DFT (LDA) run on Bi5Se8 (F-43m), (001) surface, 17.9 Å film finished: work function = 5.4 eV
DFT-r2SCAN run on IrZnGa (P-62m), (10-10) surface, 8.2 Å film finished: work function = 4.6 eV
LAK run on SnPbSe2 (R3m), freestanding sheet, 4-layer slab (remark: doubtful) finished: work function = 5.5 eV
DFT (LDA) run on GaFe5V4 (P4/mmm), (110) slab, film thickness 4.0 Å (remark: doubtful) finished: work function = 4.6 eV
MS1 run on AlMnCr (I4mm), (100) slab, film thickness 7.1 Å (remark: doubtful) finished: work function = 3.8 eV
TM run on PdTe, (11-20) film, about 10 Å thick, with Fe for the outermost Pd finished: work function = 4.6 eV
DFT-HSE06 run on Pd3ScCa2, (101) thin film, thickness t ≈ 10 Å (ordered-cell indices), Li substitution at the outermost Ca sites finished: work function = 3.5 eV
DFT-HSE06 run on Sn2GaY6 (P-62m), (10-10) slab, film thickness 21.3 Å finished: work function = 2.9 eV